[r²SCAN] cubic Au in Fm-3m, No. 225, freestanding NW (wire axis ∥ [110], D = 0.55 nm), 4-atom repeat unit: Fermi-level DOS per atom = 0.277 states/(eV atom)
[RPBE + defect scattering theory] cubic AlRh in Pm-3m, No. 221, Ni(Al) center (remark: not checked against measurements; may not be converged with the cell's size; it's magnetic in only some functionals): residual resistivity increase per at.% of defects, dilute limit = 11.2 μΩ cm per at.%
[RPBE//rev-vdW-DF2] H loss from cyclo[C(CH3)CH2CH2CH2CH2]* to the surface, giving cyclo[C(CH3)CH2CH2CH2CH]* + H*, on Ir(211): reaction barrier measured from the adsorbed reactant = 0.08 eV
[r2SCAN+rVV10] lone platinum atom on a free-standing one-layer InSe membrane with one missing Se atom in the top face, at the site of strongest binding: Hirshfeld atomic spin moment, Pt = 0.00 Bohr magnetons, total spin moment M_tot = 0 Bohr magnetons
[LAK on r2SCAN geometries] a-In–Ga–Zn–O with cation ratio In:Ga:Zn = 4:2:3, O atom (bonded to 3 In and 1 Zn; 2.86 Å from the defect) at interstitial H (charge -1; as a hydroxyl; nearest metals Zn at 2.4 Å, Zn at 2.6 Å, Ga at 2.7 Å, In at 2.8 Å and In at 2.8 Å) (remark: such values missed their lab check; a learned potential made the glass; metals trap two of the electrons, and in HSE06 such forms are almost never as stable as charge +1): nuclear quadrupole coupling constant C_Q of ¹⁷O = 2.32 MHz
[rev-vdW-DF2] WSe2 monolayer supported on a polar α-In2Se3-like In2S3 monolayer, √3×√3 polar layer rotated 30° and strained to the 2×2 WSe2 lattice, octahedrally coordinated side toward the overlayer, polarization away from it (remark: not checked against measurements; rough, as the gap is nearly or fully closed): interlayer binding energy = 16.67 meV/Å^2, vdW gap d_vdW (atomic plane to atomic plane) = 3.330 Å
[ωB97M-V//ωB97X-D3(BJ)] gas-phase dissociation AlMe2(SiMe3)⁺ → AlMe(SiMe3) + CH3⁺ (remark: not checked against measurements): energy change on dissociation at 0 K = 5.73 eV
[transition-state theory on r2SCAN+rVV10] model native oxide of Cu: Cu2O(100), bridging OH coverage 5.6 per nm², reaction [C2H5O]* + Ru(tmm)(CO)3 → [C2H5O]Ru(tmm)(CO)2* + CO (Ru(tmm)(CO)3 = tricarbonyl(trimethylenemethane)ruthenium) at a full inhibitor layer of ethanol (bound by EtOH + OH* → C2H5O* + H2O; 5.6 per nm²), less one molecule per cell,, supercell area 1.43 nm², p_gas = 10 Pa (remark: not checked against measurements; a higher saddle may lie on the way; a surface atom is drawn up, over an unknown barrier; an unconfirmed saddle; with estimated vibrations): log10 of the pre-exponential factor for the reaction from the adsorbed state in s⁻¹ at 250 °C = 12.4, log10(k/s⁻¹) from the adsorbed state at 250 °C = -13.5
[RPBE] Cl at the coincidence interface of Ru(0001) with Al-terminated α-Al2O3(0001), areal solute density 1/0.76 nm⁻², commensurate 3:1 surface cells, θ = 30°, ε(Al2O3) = -1.6%, -1.6% (remark: the same calculation in r2SCAN missed its lab check; an idealized interface, with no sites tried inside the Al2O3; the cell's two interfaces act on each other across the thin layer; a lower structure may exist): change in ideal work of separation per segregant atom, Rice-Wang thermodynamic model, segregant on the Al2O3 fracture surface (negative if embrittling) = -2.86 eV
[ωB97X-D3(BJ)] gas-phase formation of SiH3SiHI2 and H2 from SiH2I2 and SiH4 by silylation: internuclear separation of the reacting Si–H bond in the first reactant = 1.48 Å, Mayer bond order of the reacting Si-H bond in the first reactant = 0.94, Hirshfeld partial charge on the Si atom of the first reactant = 0.24 e, H–Si interatomic distance for the bond undergoing reaction in the second reactant = 1.48 Å, Mayer bond order of the reacting H-Si bond in the second reactant = 0.96
[ωB97M-V//ωB97X-D3(BJ)] gaseous POBr, name: bromooxophosphorus: 2S+1 (ground state) = 1
[rev-vdW-DF2//r2SCAN+rVV10] SrF2 (111) surface, reaction Sr* + 2 F* + 2 Sn(acac)2(g) → Sr vacancy + Sr(acac)2(g) + 2 SnF(acac)(g) at a top Sr atom (originally bonded to 7 F), 1.29 nm² surface cell (remark: r2SCAN+rVV10 missed its lab check on which materials etch): energy of the overall reaction per atom removed = 4.87 eV
[PBEsol on HSE06 geometries] monoclinic HfO2, Ru(i) center, charge +3, spin 1/2, about Ci symmetry, nucleus: Hf with 7 O at 2.03 to 2.22 Å, 3.83 Å from the atom with the most spin, mean of 2 alike: net spin within the atom's Voronoi cell = 0.005 electrons
[scalar-relativistic PBE0] an isolated pair of neutral F and Cs atoms, lowest electronic state found, relative to the separate atoms (remark: not checked against measurements): V(r = 0.5 Å) = 957.5 eV, V(r = 0.6 Å) = 552.1 eV, V(r = 0.7 Å) = 340.5 eV, V(r = 0.8 Å) = 212.0 eV, V(r = 0.9 Å) = 128.6 eV, V(r = 1 Å) = 76.95 eV
[scalar-relativistic r2SCAN] isolated Ga⁰–Sn⁰ atom pair, lowest electronic state found, unrestricted calculation: expectation value of the total spin-squared operator S² at r = 0.7 Å = 0.75, expectation value of the total spin-squared operator S² at r = 0.8 Å = 0.75, expectation value of the total spin-squared operator S² at r = 0.9 Å = 0.76, expectation value of the total spin-squared operator S² at r = 1 Å = 0.76, expectation value of the total spin-squared operator S² at r = 1.1 Å = 0.76, expectation value of the total spin-squared operator S² at r = 1.2 Å = 0.76
[harmonic transition-state theory on rev-vdW-DF2] reaction HfCl* + H* → Hf* + HCl* on Si-terminated HfSi(210) (axes b < c < a) (remark: this method missed its lab check on barriers; freeing the products takes more than this barrier; no saddle, and the path may rise further; a reactant or product has no intact minimum): base-10 logarithm of the per-site forward rate constant in s⁻¹ at 200 °C and unit coverages = -13.2, base-10 logarithm of the per-site forward rate constant in s⁻¹ at 300 °C and unit coverages = -8.4, base-10 logarithm of the per-site forward rate constant in s⁻¹ at 400 °C and unit coverages = -5.0
[dielectric-dependent range-separated hybrid r2SCAN] Fe substituting for Mo in free-standing monolayer 2H-MoTe2 (remark: such values missed their lab check): charge-state transition level (0/−) referenced to the VBM = 1.28 eV, charge-state transition level (0/−) under the CBM = 0.63 eV, vacuum-aligned ε(0/-1) = -4.12 eV
[r²SCAN] diamond cubic Si in Fd-3m, Y on Si's site, charge +1, Y relaxed off the site (remark: rough, as its electronic state depends on the k-points; sensitive to a small gap between the defect's levels): on-site IFC of Y (softest axis) = 4.3 eV/Å², intermediate principal on-site spring constant k_mid of yttrium = 7.3 eV/Å², maximum principal value of the onsite force-constant tensor Φ_ii of the yttrium atom = 13.6 eV/Å²
[r²SCAN] B-doped polar orthorhombic ZrO2 (Pca2₁) with B on 6.25% of cation sites and charge-compensating vacancies on 1.56% of O sites, fully relaxed (zero stress), one Zr30B2O63 SQS realization, single ferroelectric domain, Voigt axes 1 ∥ long lattice vector and 3 ∥ P counted from fluorite (remark: not checked against measurements): elastic tensor component C11 = 325 GPa, elastic tensor component C22 = 345 GPa, elastic tensor component C33 = 343 GPa, elastic tensor component C23 = 123 GPa, elastic tensor component C13 = 107 GPa, elastic tensor component C12 = 129 GPa
[rev-vdW-DF2] C2H2 adsorbed on Mo(321): zero-point energy change on adsorption (ΔZPE) = 0.06 eV, sum of net atomic Bader charges over the adsorbate = -1.16 e, ΔΦ_ads at an area of 1.11 nm² per adsorbate = -0.18 eV, highest unscaled harmonic adsorbate frequency ω_max = 2947 cm^-1
[RPBE//r2SCAN+rVV10] Pt(111) with a terrace Cl coverage of 5.6 nm⁻², etch step *PtCl + *Cl → PtCl2(g) (the Pt is an adatom, and takes Cl from the terrace), 1.07 nm² surface cell (remark: not checked against measurements; its electronic state is in doubt; the open-shell product is less sure; the saddle may be that of another motion): overall barrier height with desorption, max(E_j − E_i) for state j after state i = 1.62 eV
[ωB97M-V//ωB97X-D3(BJ)] gaseous SnMe2(NMe2), name: (dimethylamido)dimethyltin: Sn 5p component of the MO emptied upon vertical ionization = 46 %, Sn 5s component of the MO emptied upon vertical ionization = 17 %, C 2p component of the MO emptied upon vertical ionization = 13 %, N 2p component of the MO emptied upon vertical ionization = 12 %, H 1s component of the MO emptied upon vertical ionization = 6 %, hole-orbital RMS radius (vertical ionisation) = 2.0 Å
[HSEsol] alpha-quartz GeO2 in P3_121, No. 152, Hf(Ge) center, energetically preferred configuration in each charge state (remark: not checked against measurements): relaxation volume ΔV_rel of the 0 charge state = 18.6 Å3, formation energy sensitivity to equibiaxial tensile strain in the (001) plane for the defect with charge 0, ∂E_form/∂ε = -64 meV/%, rate of change of the formation energy with uniaxial-stress tensile strain along [100], q = 0, lowest value over orientations = -39 meV/%, strain derivative of the defect formation energy for uniaxial stress along [100] (tensile strain positive), charge state 0, maximum over defect orientations = 10 meV/%
[detailed balance with unit sticking on r2SCAN+rVV10//rev-vdW-DF2] SiI3N(CH3)2 surface species on an MoSi2(112) slab (tetragonal, Si-terminated) (remark: the same calculation in rev-vdW-DF2 missed its lab check on binding energies): log10 of the rate constant for desorption in s⁻¹ at 200 °C = 7.1, log10 of the rate constant for desorption in s⁻¹ at 300 °C = 9.2, log10 of the rate constant for desorption in s⁻¹ at 400 °C = 10.6